TaVC2 [P4/mmm] by DFT (PBE) (remark: without LO-TO splitting) => highest-frequency Γ mode without LO–TO splitting 673 cm⁻¹
SnGeBi4Te8, ultrathin sheet by HSEsol => calculated Eg^dir 0.713 eV